Calculated properties

Ir₅CoNi₂ [I4/mmm, no. 139] by DFT-LDA (remark: doubtful: it includes the strain energy of another functional's geometry) -> formation energy 0.11 eV per atom
Ba₂Ag₃Se₂S₂ [I4/mmm, no. 139] by PET-MAD-S 1.6 (machine-learned potential) -> shear modulus (Hill average) 19.81 GPa, Young's modulus (Hill average) 51.71 GPa, elastic constant C11 111.7 GPa, elastic constant C12 21.05 GPa, elastic constant C13 27.49 GPa, elastic constant C33 49.00 GPa